DFT results

r2SCAN gives an indium–oxygen divacancy in InGaZnO$_{4}$ (P2/m, No. 10) (ordered-cation model, In site coordinated by 6 O at 2.19 Å on average and O site by 3 In and 1 Zn at 2.12 Å on average, total magnetization 1 μB (q = +2) and 2 μB (q = +1), q = +1 in a metastable geometry) (remark: one charge is never the lowest (negative U); a lower electronic state was found; one charge would lose its carrier to a band; from an extrapolated curve; such barriers missed their lab check, and real ones can be far lower) a classical capture barrier from the configuration-coordinate curves (electron capture at charge +2) of 0.25 eV, a Marcus capture barrier (electron capture at charge +2) of 0.26 eV and a Marcus capture barrier (hole capture at charge +1) of 0.46 eV.

r²SCAN+rVV10 gives a gain peak (mostly the N-C stretch of CH2 bonded to C and N) in the infrared difference spectrum (after less before, reacting groups only, field normal to the surface, 20 cm-1 line width) of the step O-H* + Hf(NEtMe)4 → O-Hf(NEtMe)3* + HNEtMe on α-cristobalite SiO2(101) with 4.9 single silanols per nm² (1.6 nm² cell) (remark: not checked against measurements; the product may have lower forms) an infrared intensity gained (per cell, as that of one line of the same height) of 26 km/mol.